First-principles data

| formula | case | method | remark | effective electron correlation energy (U) [eV] |
|---|---|---|---|---|
| N on O's site in amorphous InGaZnO4 (cooled at 270 K/ps) | at an O site originally bonded to Zn at 1.89 Å, Zn at 1.95 Å, Zn at 2.10 Å, In at 2.17 Å | HSE06 (relaxed in HSE06) | a learned potential made the glass; not checked against measurements, and a related check on crystals missed; one site in one model | -0.46 |